Task: estimate the r²SCAN result for MnNaS3Zr [Cmcm, orthorhombic].
Answer: formation energy from the elements -1.47 eV per atom